Calculated properties

Compound, Space group, Case, Method, Theoretical smallest direct gap [eV]
In5N4P, R3m, "(11-20) facet, 3.6 Å film", HSE06 hybrid DFT, 2.207
Zr2N2O, I4/mmm, "(100) surface, 6.0 Å film", HLE16, 2.603